First-principles data

compound & space group & system & theory & result \\
\hline
Sc2In4N & Amm2 & - & r2SCAN & mean atomic volume 20 Å3/atom \\
half-Heusler NaZnAs & - & (211) surface & r2SCAN+rVV10 & E_surf 0.5 J m⁻² \\